Simulation summary

Q: What does HSE06 hybrid DFT give for polar lithium osmate?
A: The net magnetic moment is 0.00 μB per atom.

Task: estimate the DFT (PBE) result for tetragonal CsReF8 (cesium octafluororhenate(VII)) [P422].
Answer: net magnetic moment 0.00 μB per atom

Q: What does r2SCAN meta-GGA give for KAg3O2 [Ibam]?
A: The net magnetic moment is 0.00 μB per atom.

Task: estimate the r2SCAN+U result for tetragonal Li2VF6 [P4_2/mnm] (remark: the magnetic order is undecided).
Answer: net magnetic moment 0.11 μB per atom

Task: estimate the r2SCAN+rVV10 result for orthorhombic Hg2ZnTe2Cl2 [I2_12_12_1].
Answer: net magnetic moment 0.00 μB per atom

Task: estimate the r2SCAN meta-GGA result for TaCoAs [Pnma].
Answer: net magnetic moment 0.26 μB per atom

Task: estimate the r2SCAN+rVV10 result for Rb2EuCuCl6 [I4/mmm] (remark: the magnetic order is undecided).
Answer: net magnetic moment 0.60 μB per atom

Q: What does r2SCAN meta-GGA give for orthorhombic Y6NiZn2 [Immm]?
A: The net magnetic moment is 0.00 μB per atom.

Q: What does r2SCAN+U give for V5F17 [C2/m] (remark: the magnetic order is undecided)?
A: The net magnetic moment is 0.36 μB per atom.

Q: What does r2SCANh give for tetragonal GaAlP2 [P-4m2]?
A: The net magnetic moment is 0.00 μB per atom.

Q: What does r2SCAN meta-GGA give for tetragonal CrRuSbO6 [P4_2nm]?
A: The net magnetic moment is 0.11 μB per atom.

Q: What does DFT (PBE) give for orthorhombic SrZnB2O5 [Ima2]?
A: The net magnetic moment is 0.00 μB per atom.